| Crystal | Symmetry | Theory | Shear modulus [GPa] | Young's modulus [GPa] |
|---|---|---|---|---|
| lanthanum formate | R3m, no. 160 | r²SCAN | 28 | 74 |
| MgNiSi2O6 | C2/c, no. 15 | r2SCAN+U | 83 | 206 |
| Pd13Se2 | P-1, no. 2 | r²SCAN | 25 | 70 |
| PdGeS | Pca21, no. 29 | r²SCAN | 63 | 161 |
| Sc3Cu4Ge4 | Immm, no. 71 | r²SCAN | 72 | 180 |
| PrY15Mo16O48 | Cm, no. 8 | r2SCAN+U | 71 | 189 |
| SmIr2B2 | Fddd | r²SCAN | 53 | 147 |
| Sr3Hf2O7 | Pbcn | r2SCAN+rVV10 | 65 | 170 |
| TlGaF6 | R-3, no. 148 | r2SCAN+rVV10 | 27 | 66 |
| aluminum monoselenide | P63/mmc, no. 194 | r2SCAN+rVV10 | 18 | 46 |
| TlAsO3 | R-3, no. 148 | r²SCAN | 23 | 55 |
| Zr2NbC3 | Pnma, no. 62 | r²SCAN | 192 | 461 |
| orthorhombic platinum silicide | - | LDA | 78 | 209 |
| ZrVO4 | P2/c, no. 13 | r²SCAN | 99 | 260 |
| Sr6Cd5 | I4/mmm, no. 139 | r²SCAN | 14 | 36 |
| HfTa5C6 | C2/m, no. 12 | r²SCAN | 227 | 551 |
| LiBiBr4 | C2/m | r²SCAN | 6 | 14 |
| Hf15Ti16CoAl16 | P-3m1, no. 164 | r²SCAN | 74 | 182 |
| MnNi3Ga | Amm2 | r²SCAN | 81 | 211 |
| Ta2VC3 | C2/m, no. 12 | r²SCAN | 219 | 527 |
| Sr3Nb2O7 | I4/mmm, no. 139 | r²SCAN | 78 | 201 |
| Ba4GeAs4 | P-43n, no. 218 | r²SCAN | 22 | 55 |
| LiAg7Cr8Zr8S32 | Fmm2, no. 42 | r²SCAN | 27 | 71 |
| Tl3LaO6 | P21/m, no. 11 | r²SCAN | 29 | 82 |